Simulation summary

| Crystal | Space group | System | Method | Result |
|---|---|---|---|---|
| (110) Mg2SnZnO4 surface | I4mm, no. 107 | 10.9 Å thick layer | PBEsol | average nearest-neighbor distance ⟨d_NN⟩ 2.021 Å; z_max − z_min of the slab's atomic positions 10.19 Å; shortest interatomic distance 1.925 Å |
| IrRh2Al3 | C2/m | (001) surface, 6.3 Å film | PBEsol | average nearest-neighbor distance ⟨d_NN⟩ 2.543 Å; z_max − z_min of the slab's atomic positions 4.327 Å; shortest interatomic distance 2.507 Å |
| Al3Sb2P | Cmc21 | (100) surface, 12.5 Å film | PBEsol | average nearest-neighbor distance ⟨d_NN⟩ 2.465 Å; z_max − z_min of the slab's atomic positions 10.84 Å; shortest interatomic distance 2.360 Å |
| (001) MoAl12 surface | Im-3, no. 204 | 11.3 Å thick layer | PBEsol | average nearest-neighbor distance ⟨d_NN⟩ 2.686 Å; z_max − z_min of the slab's atomic positions 10.02 Å; shortest interatomic distance 2.622 Å |
| Na4AgCl5 | Immm | (100) surface, 8.0 Å film | PBE | average nearest-neighbor distance ⟨d_NN⟩ 2.682 Å; z_max − z_min of the slab's atomic positions 6.337 Å; shortest interatomic distance 2.606 Å |
| (11-20) AgAl surface | P-6m2, no. 187 | 5.8 Å thick layer | PBEsol | average nearest-neighbor distance ⟨d_NN⟩ 2.646 Å; z_max − z_min of the slab's atomic positions 4.042 Å; shortest interatomic distance 2.644 Å |
| Bi2GaSbS6 | - | freestanding sheet | PBEsol | average nearest-neighbor distance ⟨d_NN⟩ 2.569 Å; vertical height h between the lowest and highest atoms 6.567 Å; unit-cell parameter a 3.789 Å; unit-cell parameter b 6.808 Å; average distance from Sb to its 3 nearest neighbors 2.597 Å |
| (100) BaSi surface | Cmcm, no. 63 | 10.1 Å thick layer | PBE | average nearest-neighbor distance ⟨d_NN⟩ 2.895 Å; z_max − z_min of the slab's atomic positions 7.825 Å; shortest interatomic distance 2.443 Å |
| BiScInSbTe6 | - | freestanding sheet | PBE | average nearest-neighbor distance ⟨d_NN⟩ 2.940 Å; vertical height h between the lowest and highest atoms 7.317 Å; unit-cell parameter a 8.613 Å; unit-cell parameter b 8.660 Å; average distance from In to its 6 nearest neighbors 3.095 Å; average distance from Sc to its 6 nearest neighbors 2.967 Å |
| CdNi2Br6 | C2/m | sheet, 2 layers | rev-vdW-DF2 | average nearest-neighbor distance ⟨d_NN⟩ 2.567 Å; vertical height h between the lowest and highest atoms 9.341 Å; avg. interlayer spacing 6.197 Å |
| (001) anatase HfO2 surface | - | 10.6 Å thick layer | PBE | average nearest-neighbor distance ⟨d_NN⟩ 2.068 Å; z_max − z_min of the slab's atomic positions 8.957 Å; shortest interatomic distance 2.061 Å |
| (10-10) hcp Ni surface | - | 10.8 Å thick layer | PBE | average nearest-neighbor distance ⟨d_NN⟩ 2.446 Å; z_max − z_min of the slab's atomic positions 9.098 Å; shortest interatomic distance 2.412 Å |
| S phase (MgCuAl2) | - | (001) slab, 3.5 Å thick layer | PBEsol | average nearest-neighbor distance ⟨d_NN⟩ 2.515 Å; z_max − z_min of the slab's atomic positions 2.607 Å; shortest interatomic distance 2.476 Å |
| (010) Pt3S2Se4 surface | Cm, no. 8 | 7.4 Å thick layer | LDA | average nearest-neighbor distance ⟨d_NN⟩ 2.359 Å; z_max − z_min of the slab's atomic positions 6.087 Å; shortest interatomic distance 2.225 Å |
| (10-10) TaNb2C3 surface | P-3m1, no. 164 | 5.5 Å thick layer | PBE | average nearest-neighbor distance ⟨d_NN⟩ 2.053 Å; z_max − z_min of the slab's atomic positions 4.307 Å; shortest interatomic distance 2.027 Å |
| (100) MnAs surface | Pnma, no. 62 | 10.8 Å thick layer | PBEsol | average nearest-neighbor distance ⟨d_NN⟩ 2.388 Å; z_max − z_min of the slab's atomic positions 10.79 Å; shortest interatomic distance 2.344 Å |
| (11-20) RbKGeF6 surface | P3m1, no. 156 | 5.9 Å thick layer | PBE | average nearest-neighbor distance ⟨d_NN⟩ 2.014 Å; z_max − z_min of the slab's atomic positions 4.969 Å; shortest interatomic distance 1.796 Å |
| (110) CuAu-type PtNi surface | - | 5.7 Å thick layer | PBEsol | average nearest-neighbor distance ⟨d_NN⟩ 2.550 Å; z_max − z_min of the slab's atomic positions 3.727 Å; shortest interatomic distance 2.528 Å |
| (100) HfTiGeSi3 surface | C2, no. 5 | 6.5 Å thick layer | r2SCAN | average nearest-neighbor distance ⟨d_NN⟩ 2.539 Å; z_max − z_min of the slab's atomic positions 4.714 Å; shortest interatomic distance 2.454 Å |
| (11-20) anti-CdI2-type Ag2F surface | - | 5.9 Å thick layer | PBEsol | average nearest-neighbor distance ⟨d_NN⟩ 2.410 Å; z_max − z_min of the slab's atomic positions 4.456 Å; shortest interatomic distance 2.400 Å |
| (110) rock salt ScN surface | - | 6.4 Å thick layer | PBE | average nearest-neighbor distance ⟨d_NN⟩ 2.077 Å; z_max − z_min of the slab's atomic positions 4.529 Å; shortest interatomic distance 2.075 Å |
| ferroelectric LiTaO3 | R3c | (11-20) surface, 7.7 Å film | PBEsol | average nearest-neighbor distance ⟨d_NN⟩ 1.899 Å; z_max − z_min of the slab's atomic positions 7.665 Å; shortest interatomic distance 1.786 Å |
| (111) Cu3Au-type ScIr3 surface | - | 11.2 Å thick layer | PBEsol | average nearest-neighbor distance ⟨d_NN⟩ 2.707 Å; z_max − z_min of the slab's atomic positions 9.171 Å; shortest interatomic distance 2.691 Å |
| (010) Al2InGa2P3As2 surface | Cm, no. 8 | 4.0 Å thick layer | PBE | average nearest-neighbor distance ⟨d_NN⟩ 2.360 Å; z_max − z_min of the slab's atomic positions 2.866 Å; shortest interatomic distance 2.306 Å |